Within RPBE, Sc on Ti's site in C54 TiSi2 (Fddd) (remark: not checked against measurements) is found to have a lowest eigenvalue of the elastic dipole tensor (positive for lattice expansion) of 4.7 eV, a middle principal value of the elastic dipole tensor P_ij (positive = expands the crystal) of 5.6 eV and a P_1 (elastic dipole principal values ordered P_1 ≥ P_2 ≥ P_3, positive for dilatation of the crystal) of 7.5 eV. the gas-phase dissociation RuOF3 → RuOF2 + F was studied in B2GP-PLYP-D3(BJ)//ωB97X-D3(BJ) (remark: not checked against measurements), where its D_0 equals 2.93 eV. Within rev-vdW-DF2, MoO(HCl)(NH)Cl₃(ads) on β-Mo₂N(001) (Mo/N-term.) (remark: some starts fell apart, so it may be short-lived) is found to have an adsorbate net charge from Bader charge analysis of -1.93 e, a work function change upon adsorption at one adsorbate per 1.08 nm² of 0.87 eV and an ω_max of the adsorbate (harmonic) of 3169 1/cm. the RuF₃⁺ + F + 2e⁻ channel in electron ionization of gaseous RuF₄ was studied in B2GP-PLYP-D3(BJ)//ωB97X-D3(BJ) (remark: not checked against measurements; a ground state's spin is unsure), where its thermodynamic threshold energy at 0 K equals 14.03 eV.